Task: estimate the LDA result for substitutional Hf on the In site (Hf<sub>In</sub>) in intermetallic AuIn<sub>2</sub> (space group #225) (12.5% Hf-doped).
Answer: density of states within about 0.4 eV of the Fermi energy 0.402 states/eV per atom

Q: What does rMS-RPBEl give for substitutional Na on the Ti site (Na<sub>Ti</sub>) in CsCl-type TiRu (6.25% Na-doped)?
A: The density of states within about 0.4 eV of the Fermi energy is 0.292 states/eV per atom.

Task: estimate the PBEsol result for substitutional Zn on the Mo site (Zn<sub>Mo</sub>) in intermetallic Mo<sub>3</sub>Ir (space group #223) (1 of 24 replaced).
Answer: density of states within about 0.4 eV of the Fermi energy 0.986 states/eV per atom

Task: estimate the r²SCAN result for NbW2Mo5 (space group I4/mmm).
Answer: density of states within about 0.4 eV of the Fermi energy 0.468 states/eV per atom